Computed values

RbNbOI4 (C2); r²SCAN+rVV10; mean Bader charge on rubidium atoms 0.81 e; mean Bader charge on niobium atoms 2.18 e; mean Bader charge on oxygen atoms -1.03 e; mean Bader charge on iodine atoms -0.49 e
TiVMoRh (F-43m); DFT (r2SCAN); mean Bader charge on titanium atoms 1.33 e; mean Bader charge on vanadium atoms 0.92 e; mean Bader charge on molybdenum atoms -0.60 e; mean Bader charge on rhodium atoms -1.64 e
CoIrAl2 (P4/mmm); DFT (r2SCAN); mean Bader charge on cobalt atoms -1.79 e; mean Bader charge on iridium atoms -2.47 e; mean Bader charge on aluminum atoms 2.13 e
Sc2Mn3Ni (P63/mmc); DFT (r2SCAN); mean Bader charge on scandium atoms 1.42 e; mean Bader charge on manganese atoms -0.51 e; mean Bader charge on nickel atoms -1.30 e
MnAuTe2 (P21/m); r²SCAN+rVV10; mean Bader charge on manganese atoms 0.93 e; mean Bader charge on gold atoms -0.15 e; mean Bader charge on tellurium atoms -0.39 e
TiNi5Ga2 (I4/mmm); DFT (r2SCAN); mean Bader charge on titanium atoms 1.46 e; mean Bader charge on nickel atoms -0.40 e; mean Bader charge on gallium atoms 0.28 e
Mg2Ni2Al (C2/c); DFT (r2SCAN); mean Bader charge on magnesium atoms 1.56 e; mean Bader charge on nickel atoms -2.13 e; mean Bader charge on aluminum atoms 1.14 e
Mo4Al17 (C2/c); DFT (r2SCAN); mean Bader charge on molybdenum atoms -2.30 e; mean Bader charge on aluminum atoms 0.54 e
Cs3Ce2ZrS6 (C2/m); r²SCAN+rVV10; mean Bader charge on cesium atoms 0.75 e; mean Bader charge on cerium atoms 1.83 e; mean Bader charge on zirconium atoms 2.11 e; mean Bader charge on sulfur atoms -1.34 e
CaNpVO6 (P21/c); r²SCAN+U; mean Bader charge on calcium atoms 1.67 e; mean Bader charge on neptunium atoms 2.71 e; mean Bader charge on vanadium atoms 2.28 e; mean Bader charge on oxygen atoms -1.11 e
SrRhBi (P21/c); r²SCAN+rVV10; mean Bader charge on strontium atoms 1.38 e; mean Bader charge on rhodium atoms -0.95 e; mean Bader charge on bismuth atoms -0.43 e
Ta4Pd2N (Fd-3m); DFT (r2SCAN); mean Bader charge on tantalum atoms 1.09 e; mean Bader charge on palladium atoms -1.24 e; mean Bader charge on nitrogen atoms -1.90 e
Mg6IrPt5 (P2/m); DFT (r2SCAN); mean Bader charge on magnesium atoms 1.63 e; mean Bader charge on iridium atoms -1.72 e; mean Bader charge on platinum atoms -1.61 e
C12H8F3N3O (P-1); r²SCAN+rVV10; mean Bader charge on carbon atoms 0.50 e; mean Bader charge on hydrogen atoms 0.15 e; mean Bader charge on oxygen atoms -1.21 e; mean Bader charge on nitrogen atoms -1.29 e; mean Bader charge on fluorine atoms -0.68 e
Ag2AuGa2 (C2/c); DFT (r2SCAN); mean Bader charge on silver atoms -0.06 e; mean Bader charge on gold atoms -0.71 e; mean Bader charge on gallium atoms 0.42 e
CaAlIrO6 (P-31c); DFT (r2SCAN); mean Bader charge on calcium atoms 1.67 e; mean Bader charge on aluminum atoms 2.58 e; mean Bader charge on iridium atoms 2.42 e; mean Bader charge on oxygen atoms -1.11 e